CsNaLiSb (R3m)
functional: HSE06
mass per unit volume: 3.074 g cm⁻³
mean distance to the closest neighbouring atom: 3.149 Å
lattice parameter a: 5.090 Å
lattice constant c: 20.55 Å
avg. NN distance at the Sb site (6 neighbors): 3.011 Å

W2B (tungsten hemiboride) (I4/mcm), under uniaxial strain of +4.5% in the [100] direction, other dimensions fixed
functional: r2SCAN
electronic DOS in a window of about ±0.2 eV centered on the Fermi energy: 0.548 states/eV per atom
energy difference ΔE with respect to the unstrained lattice: 40.24 meV atom⁻¹
axial stress under uniaxial loading (tensile positive): 21.84 GPa

ordered In0.5AlGa0.5PBi (Amm2)
functional: r2SCAN+D4
remark: doubtful: it includes the strain energy of another functional's geometry
E_form: -0.2 eV per atom

CaSc2Au3 (P4/mmm)
functional: SevenNet-l3i5 (machine-learned potential)
compression modulus: 82 GPa

Nb2WMo9 (Immm)
functional: r2SCAN
E_form: -0.1 eV per atom

BaCu2GeS4 (P3121), under biaxial strain of -0.8% in the (0001) plane
functional: r2SCAN
out-of-plane strain normal to (0001): 0.613 %

Ba5SrTe2Se4 (C2/m)
functional: r2SCAN
remark: without LO-TO splitting
ω_max(Γ): 152 1/cm

ordered Mg0.75Cd0.25O (Cmmm)
functional: r2SCAN
remark: doubtful
hole conductivity effective mass (directional harmonic mean): 1.376 m_0

ScGaAl3As5 (Imm2)
functional: r2SCAN+rVV10
volume per atom: 24 A^3/atom

VH (vanadium monohydride) (Cccm), using the TaH cell parameters
functional: HSE06
theoretical bandgap energy: 0.0 eV

Ti2VPd (P42/mmc)
functional: r2SCAN+SOC
volume per atom: 15 A^3/atom

InB3P2Sb2 (P-4m2)
functional: PBEsol
remark: without LO-TO splitting
ω_max(Γ): 630 1/cm

MgCu3B (Amm2)
functional: TM
electronic DOS in a window of about ±0.2 eV centered on the Fermi energy: 0.365 states/eV per atom

MoAgZn2 (P4/mmm)
functional: PBEsol
minimum optical phonon frequency ω_min at the Γ point (imaginary modes negative): 83.02 1/cm

wurtzite beryllium sulphide (P63mc), under biaxial strain of -0.75% in the (11-20) plane
functional: LDA
energy difference ΔE with respect to the unstrained lattice: 1.255 meV atom⁻¹
average in-plane stress (tensile positive): -1.750 GPa

Li6NI3 (P-3m1)
functional: PBEsol
E_form: -1.0 eV per atom

K2Sn2Se5O (P1)
functional: PBEsol
remark: doubtful: it relaxed to a cell whose proportions differ from the given one's by over 8%; without LO-TO splitting
ω_max(Γ): 532 1/cm

SrAl2S4 (I422)
functional: RPA@r2SCAN
E_form: -1.8 eV per atom

ordered GaP0.5As0.25Sb0.25 (P3m1)
functional: PBEsol
Voigt–Reuss–Hill shear modulus: 38.75 GPa
VRH Young's modulus: 97.80 GPa
elastic stiffness c11: 122.4 GPa
elastic stiffness c12: 48.25 GPa
elastic stiffness c13: 30.90 GPa
elastic stiffness c33: 151.7 GPa

Ba2Zn4Al2SiGe (Amm2)
functional: r2SCAN+SOC
electronic DOS in a window of about ±0.2 eV centered on the Fermi energy: 0.349 states/eV per atom

Ta6IrPd (I4/mmm)
functional: rVV10
electronic DOS in a window of about ±0.2 eV centered on the Fermi energy: 0.910 states/eV per atom

Mg2Pd3Zn (P4/mmm)
functional: HSE12
volume per atom: 15 A^3/atom

ordered Mg0.25Cd0.5Hg0.25Se (I-42m)
functional: PBEsol
effective mass of electrons: 0.07 m_0

YBiO2F2 (P-4m2)
functional: mBJ
energy at which optical absorption first reaches 10 per micrometre: 4.775 eV
reflectance at 589 nm: 10.84 %
n(589 nm): 1.982
optical constant k at λ = 589 nm: 0.000
n(193 nm): 2.248
optical constant k at λ = 193 nm: 0.661

Ba4SbBiO (I4mm)
functional: mBEEF
volume per atom: 38 A^3/atom

Co3CuAl4 (P4/mmm)
functional: SevenNet-0 (machine-learned potential)
elastic stiffness c44: 64.39 GPa
VRH Poisson's ratio: 0.355
longitudinal acoustic velocity (polycrystalline average): 6.041 km s⁻¹
transverse sound velocity vt of the polycrystalline aggregate: 2.862 km s⁻¹
ΘD (elastic): 417.0 K

ordered WS0.75Se1.25 (P3m1), under biaxial strain of -2.4% in the (0001) plane
functional: r2SCAN+D3(BJ)
energy difference ΔE with respect to the unstrained lattice: 19.66 meV atom⁻¹
average in-plane stress (tensile positive): -6.993 GPa

Hf2ZrAl3 (Cmmm)
functional: r2SCAN
minimum optical phonon frequency ω_min at the Γ point (imaginary modes negative): 129.3 1/cm

MgZnCdBeSe4 (I-4)
functional: MACE-MPA-0 (machine-learned potential)
Voigt–Reuss–Hill shear modulus: 23.78 GPa
VRH Young's modulus: 62.21 GPa
elastic stiffness c11: 76.90 GPa
elastic stiffness c12: 43.83 GPa
elastic stiffness c13: 43.97 GPa
elastic stiffness c33: 69.61 GPa

WPt2SSe5 (P3m1)
functional: HSE06
theoretical bandgap energy: 0.0 eV

SrNi2Si2 (I4/mmm)
functional: HSE06
remark: doubtful: it includes the strain energy of another functional's geometry
E_form: -0.5 eV per atom

Cu3Sb (copper(I) antimonide) (P63/mmc)
functional: PBEsol
E_form: 0.1 eV per atom
expt.: Cu3Sb (phase not stated): formation enthalpy = -2.5 kcal/mol (298 K)